Calculated properties

[HSE12s] Ag₄Al₇(100) slab (C2/m, no. 12), thickness t = 9.1 Å: electronic density of states near the Fermi level (within about 0.2 eV) = 0.392 states/eV per atom
[OFR2] NbW₃S₆Se₂ (P-6m2, no. 187), neutral point defect V(S) (site 1 of 3), 36-site supercell: electronic density of states near the Fermi level (within about 0.4 eV) = 0.248 states/eV per atom
[PET-OMAD-S (machine-learned potential)] Pt₆Zn₈Al (R-3, no. 148): atomic volume = 15.8 Å³/atom
[GGA-PBEsol] CaPt₃P (Pm, no. 6), neutral point defect Pt(Ca), 30-site supercell: electronic density of states near the Fermi level (within about 0.4 eV) = 0.385 states/eV per atom
[DFT-LDA] AlB2-type ScB2 (P6/mmm), Pb substituting for Sc, 4.17% Pb: electronic density of states near the Fermi level (within about 0.4 eV) = 0.295 states/eV per atom
[GGA-PBEsol] CePd₂Si₂(100) slab (I4/mmm, no. 139), thickness t = 8.3 Å: magnetic moment = 0.14 μB per atom
[HSE] InGaAl2P4 (I-42m), (100) surface, 5.6 Å film: IP = 5.70 eV
[EAM (force field)] PtAg₃ (P-6m2, no. 187): arithmetic mean of the Voigt and Reuss shear moduli = 42.84 GPa, Hill-averaged Young's modulus = 116.2 GPa, C11 = 222.0 GPa, C12 = 124.8 GPa, C13 = 80.60 GPa, C33 = 205.6 GPa
[DFT-LDA] TiPdZn2 (F-43m) (remark: doubtful: it includes the strain energy of another functional's geometry): E_f = -0.42 eV/atom
[r2SCAN+SOC] Zr₅Ga₄ (P6₃/mcm, no. 193), point defect Pb(Ga) (8-fold site), 1/16 substitution: electronic density of states near the Fermi level (within about 0.4 eV) = 0.870 states/eV per atom
[r2SCAN+D3(BJ)-ATM] MgV2ZrO6 (R3), Ti substituting for V (site 1 of 2), 1 in 8: cell spin magnetic moment = 15 μ_B, maximum local spin moment = 1.905 μ_B
[GGA-PBEsol] Sc₃AgIn₂(10-10) slab (P-3m1, no. 164), thickness t = 12.8 Å: work function Φ = 3.64 eV
[HSE] ZrRh₆Ge₄ (P-6m2, no. 187): bulk modulus = 220 GPa
[HSE] Ba₃Pt₄Sn₄ (I-43m, no. 217): bulk modulus = 73 GPa
[BEEF-vdW] Zr₅Pb₃Sb (P6₃/mcm, no. 193), neutral point defect V(Zr) (7-fold site), supercell size: 36 atoms, reference: pure elements (remark: doubtful: it includes the strain energy of another functional's geometry): defect formation energy = 1.46 eV
[r2SCAN+rVV10] MnSnSe₄ (C2/m, no. 12), neutral point defect V(Sn), 36-site supercell (remark: doubtful): electronic density of states near the Fermi level (within about 0.4 eV) = 0.323 states/eV per atom, cell spin magnetic moment = 14.36 μ_B